First-principles data

GLLB-SC run on NaLiNb2O6 (space group R3), -3.6% (0001) biaxial strain (remark: doubtful) finished: average electron effective mass = 1.53 m0
LDA run on Al5Cl9 (space group R-3c), 6 GPa finished: average electron effective mass = 0.43 m0